[rev-vdW-DF2] the reaction Ru(CH3C(O)CHC(CH2)O)(acac)2* → Ru(acac)2* + CH3C(O)CHC(CH2)O* on Ru(10-15), acac: acetylacetonate: breaking Ru-O bond distance at the TS = 2.38 Å, ν_imag of the transition state (magnitude, slab frozen) = 105 cm⁻¹, transition-state net Bader charge of the adsorbate = -1.79 e, ΔZPE‡ (forward) = -0.05 eV